Calculated properties

trigonal CaBeZn2S4 (P3m1) by PBEsol => harmonic mean of the directional hole effective masses 0.718 m₀